DFT results

Formula  System  Method  Remark  Count of tail torsion angles in the gauche state [per cell]  Mean molecule–substrate bond count [per molecule]  O(molecule)–Al(surface) bond length [Å]  O(molecule)–Ru(surface) bond length [Å]
bare RuAl(110)  ordered monolayer of the phosphonic acid C11H26NO3P (R-PO(OH)2 → RPO3H* + ½ H2, R = 11-aminoundecyl), 3.99 molecules per nm², 1 per cell  rev-vdW-DF2  r2SCAN+rVV10's magnetism here may be an artefact  0  2  1.91  2.18